Computed values

Zn₃SiTe [Pmmm]; WC (remark: doubtful: it includes the strain energy of another functional's geometry); ΔEf: 0.22 eV per atom
MgP₂SnS₆, freestanding sheet, +1.6% equibiaxial in-plane strain; PET-MAD-S 1.6 (machine-learned potential); strain energy per atom: 3.464 meV/atom; average in-plane stress (tensile positive): 0.979 N/m